Simulation summary

a Se vacancy with added 2 F near the interface of amorphous Al2O3 on monolayer WSe2 (at a depth of 1.6 Å in single-layer WSe2 from interface 1) was studied in r²SCAN+rVV10 (remark: one site in one model; includes a wider rearrangement of the stack; the passivant doesn't stay bonded at the defect; not checked against measurements), where its total detachment energy of 2 F to free atoms at unchanged charge state -2 equals 10.38 eV.

a near-interface N vacancy complexed with 2 F atoms at Si2N2O/Si(001) (0.2 Å from interface 1 on the Si side) was studied in DFT-r2SCAN (remark: one site in one model; the defect moves or rebonds away from this site; not checked against measurements), where its total detachment energy of 2 F to free atoms at unchanged charge state +1 equals 10.92 eV and its energy gained on binding 2 isolated fluorine atoms, Fermi level at the VBM of Si equals 10.95 eV.